First-principles data

According to GGA-PBEsol, the (11-20) Zn2RbCsP2 surface in No. 164 (t_film = 6.1 Å) has a surface energy γ of 0.46 J m-2. At the vdW-DF3-opt1 level, a thin (010)-oriented layer of Cu5Rh (with a thickness of about 7 Å) shows a near-Fermi-level density of states (DOS, window half-width ≈ 0.2 eV) of 0.557 states/eV per atom. At the DFT-LDA level, GaTi2 in No. 63 shows a near-Fermi-level density of states (DOS, window half-width ≈ 0.2 eV) of 1.085 states/eV per atom. At the r²SCAN+rVV10 level, the point defect Mn_Pd (10-fold site) in a sheet of SnPd5Se2 (1 of 20 replaced) (remark: doubtful: the moment doesn't fit the electron count, so bands are partly filled on this k-mesh) shows a computed energy gap between occupied and unoccupied states of 0.000 eV. At the HLE17 level, AgSbH4F2 in I4/mmm shows a near-Fermi-level density of states (DOS, window half-width ≈ 0.4 eV) of 0.070 states/eV per atom. At the r²SCAN level, Ni2ZnPb4 in C2/m shows a near-Fermi-level density of states (DOS, window half-width ≈ 0.4 eV) of 0.461 states/eV per atom. According to vdW-DF3-opt1, the (001) WZrGe surface in No. 62 (t_film = 12.4 Å) has a near-Fermi-level density of states (DOS, window half-width ≈ 0.2 eV) of 0.574 states/eV per atom. At the HSE level, SnHgCu2SeS3 in No. 8 shows a computed band gap of 0.76 eV.